First-principles data

Crystal  Case  Method  Remark  Lowest frequency of resonant phonon scattering, identified from phase shifts, sharp or broad [THz]
3C-silicon carbide  zirconium-for-carbon substitution, neutral charge state, relaxed off-site Zr, interstitial-vacancy-like configuration  PBEsol (partly with r2SCAN force constants) + T-matrix  not checked against measurements; from a small supercell, whose images affect the defect strongly  2.8
B1 magnesia  interstitial hydrogen atom, defect charge of -1  r2SCAN + T-matrix  not checked against measurements; the defect's scattering is probably a little low; a charged defect's resonance can depend on the cell's size  6.5